Relaxed structures from a DFT study of these cases:
- a Si dangling bond (backed by two Si and one O) with B in place of the Si near the interface of HfSiO4 on Si(001)
- a Si dangling bond (backed by two Si and one O) near the interface of HfSiO4 on Si(001)

They can include metastable forms and reference structures, such as a clean host or a free molecule. Learned potentials proposed many of the starting structures, and made any amorphous part.

A periodic cell (BH3Hf19O88Si122, charge +2), relaxed in HSE06:
233
Lattice="10.8885 0 0 0 10.8885 0 -1.2979 0.0441 32.6726" pbc="T T T"
O 1.17 3.949 0.105
O 3.577 6.822 0.1
O 9.23 1.438 0.164
Si 0.228 5.243 0.474
Si 4.808 5.78 0.454
Si 5.612 10.259 0.48
Si 8.088 2.51 0.635
Si 10.335 0.358 0.701
Si 2.538 7.934 0.743
Si 7.41 8.667 0.654
Si 2.252 2.898 0.765
Si 9.302 4.199 1.737
Si 6.463 1.257 1.777
Si 6.427 6.887 1.811
Si 3.82 4.163 1.916
Si 3.822 9.541 1.874
Si 9.169 9.589 1.899
Si 1.017 1.427 2.062
Si 1.08 6.745 2.075
Si 7.863 5.503 3.096
Si 2.442 0.01 3.24
Si 5.167 2.7 3.158
Si 10.533 8.191 3.233
Si 7.833 0.045 3.288
Si 10.551 2.865 3.292
Si 5.101 8.164 3.292
Si 2.481 5.443 3.392
Si 6.534 4.104 4.501
Si 3.778 1.403 4.58
Si 9.197 1.448 4.603
Si 9.161 6.835 4.568
Si 1.05 9.545 4.577
Si 6.473 9.551 4.622
Si 1.05 4.121 4.686
Si 3.793 6.846 4.702
Si 10.58 0.056 5.917
Si 5.186 5.447 5.941
Si 5.116 0.042 5.957
Si 2.411 2.728 5.98
Si 7.849 2.788 5.952
Si 10.544 5.508 5.957
Si 2.392 8.216 5.984
Si 7.832 8.186 5.964
Si 1.037 1.382 7.335
Si 6.487 1.411 7.292
Si 3.788 4.114 7.292
Si 9.204 4.138 7.327
Si 6.495 6.82 7.342
Si 1.019 6.858 7.311
Si 3.755 9.581 7.334
Si 9.213 9.576 7.274
Si 7.839 0.033 8.636
Si 2.404 5.488 8.628
Si -0.329 8.227 8.649
Si 2.398 0.041 8.703
Si -0.328 2.767 8.681
Si 5.146 2.772 8.652
Si 7.853 5.476 8.711
Si 5.113 8.198 8.681
Si 3.796 1.427 10.004
Si 9.162 1.399 10.01
Si 1.066 4.146 10.01
Si 3.734 6.833 10.027
Si 9.211 6.881 10.022
Si 1.023 9.553 10.032
Si 6.491 9.564 10.03
Si 6.471 4.115 10.057
Si -0.363 0.031 11.343
Si 2.476 2.815 11.347
Si 5.133 0.069 11.376
Si 7.798 2.717 11.415
Si -0.307 5.526 11.354
Si 5.102 5.491 11.397
Si 2.374 8.194 11.405
Si 7.839 8.198 11.405
Si 1.084 1.402 12.555
Si 9.205 4.136 12.637
Si 3.794 9.551 12.696
Si 6.429 1.378 12.849
Si 3.79 4.147 12.813
Si 1.041 6.841 12.801
Si 6.459 6.833 12.762
Si 9.176 9.591 12.754
Si -0.204 2.81 13.857
Si 2.38 0.083 13.977
Si 7.816 5.393 14.053
Si -0.426 8.205 14.145
Si 5.144 8.27 14.127
Si 2.432 5.515 14.177
Si 7.776 10.849 14.191
Si 5.059 2.742 14.254
Si 9.319 1.45 15.11
Si 1.19 9.472 15.257
Si 1.014 4.099 15.387
Si 9.012 6.859 15.427
Si 3.549 1.387 15.531
Si 3.807 6.918 15.507
Si 6.491 4.096 15.583
Si 6.47 9.516 15.691
Si -0.525 5.379 16.546
Si 8.405 3.022 16.631
Si 5.558 5.929 16.736
Si 4.85 10.826 16.816
B 10.092 1.404 16.944
Si 1.847 2.465 16.867
Si 7.276 7.577 16.91
Si 2.706 8.576 16.855
O 9.295 4.275 17.174
O 0.503 1.489 17.27
O 3.821 9.671 17.504
O 0.324 6.198 17.643
O 9.042 1.825 17.834
O 5.362 0.84 18.095
H 5.154 5.55 18.108
O 2.036 8.243 18.283
O 2.306 2.849 18.357
O 7.634 7.549 18.498
Hf 0.622 7.12 19.324
Si 4.814 0.999 19.612
O 3.188 0.633 19.652
O -0.223 0.359 19.832
O 9.969 8.526 19.765
Hf 8.985 1.628 20.047
O 9.837 5.847 19.971
O 4.184 7.728 20.013
Hf 3.23 9.416 19.993
Hf 1.601 2.11 20.103
O 7.555 0.39 20.24
O 5.139 2.442 20.227
O -0.048 3.233 20.212
O 8.392 3.55 20.249
O 4.439 5.048 20.259
O 2.029 6.191 20.257
Hf 8.267 7.272 20.369
O 1.321 9.103 20.437
Si -0.165 9.766 20.546
O 5.252 10.535 20.457
Si 9.726 4.356 20.674
Si 3.584 6.366 20.701
Si 4.344 3.634 21.035
O 2.795 3.213 21.122
O 7.651 8.991 21.251
Si 6.665 10.347 21.427
O 7.102 6.21 21.651
O 1.437 0.936 21.929
O 9.372 1.629 22.078
O 3.231 9.777 22.087
O -0.591 9.889 22.086
O 9.87 4.694 22.255
O 3.672 6.62 22.268
O 9.341 7.346 22.306
O 4.984 3.873 22.525
O 6.971 0.575 22.606
O 5.789 9.236 22.587
Si 2.716 0.297 22.775
O 3.862 1.37 22.954
Si 8.065 1.658 23.126
Si 9.692 6.021 23.186
Hf 7.406 8.004 23.198
O 7.439 3.118 23.347
Hf -0.132 0.344 23.373
Hf 6.614 5.028 23.38
Hf 4.195 8.181 23.365
O 5.795 6.963 23.897
O 2.149 7.97 24.035
O 8.305 5.94 24.059
O 0.123 6.143 24.075
O 1.883 10.876 24.138
O 8.962 0.983 24.334
Hf 4.59 2.701 24.251
O 7.885 9.157 24.641
Si 1.379 6.787 24.851
O 5.723 1.32 25.011
O -0.213 9.996 24.974
O 5.667 4.379 25.168
O 2.465 5.632 25.203
O 4.014 9.202 25.181
O 3.025 3.101 25.365
Hf 1.778 9.386 25.771
Hf 8.883 10.308 25.837
Si 2.537 4.383 26.232
O 0.957 7.633 26.162
Si 5.934 1.1 26.579
Si 4.549 9.275 26.714
O 7.462 0.67 26.922
O 1.082 4.276 26.947
O -1.045 1.15 26.958
O 5.669 8.177 27.096
O 5.063 10.748 27.073
O 1.192 10.599 27.227
O 5.642 2.5 27.288
Hf 5.724 4.429 27.261
O 8.976 9.143 27.417
O 3.603 4.62 27.456
O 3.164 9.099 27.515
Si 0.219 0.761 27.835
O 7.637 4.722 27.761
O 1.141 2.004 28.396
Hf 8.418 1.103 28.694
O 5.182 6.155 28.666
Si 5.8 7.659 28.654
Hf 0.604 4.089 28.791
O 9.574 3.2 28.89
Si 8.477 8.886 28.926
Si 8.658 4.591 29.008
O 7.379 7.686 29.035
O 3.541 0.836 29.08
O -0.911 5.595 29.085
O -0.584 0.305 29.198
O 5.271 3.826 29.535
O 7.856 10.27 29.468
Si 2.313 1.689 29.585
O 4.897 8.578 29.602
Hf 3.675 5.046 29.726
O 1.622 5.709 29.656
Hf 3.346 9.787 29.716
O 7.171 2.075 29.784
O -1.08 8.508 29.836
O 2.412 3.302 29.891
O 1.612 8.782 29.95
O 7.737 4.539 30.348
Si 6.554 3.398 30.435
Hf 0.178 7.015 30.421
O 1.58 0.666 30.615
Hf 0.187 10.103 30.764
O 3.959 5.385 31.614
O 3.838 10.267 31.602
O -0.953 6.112 31.746
O 6.104 3.188 31.962
H 6.535 8.311 31.959
O 0.4 8.432 32.076
O -1.049 10.799 32.07
H 1.644 2.242 32.337
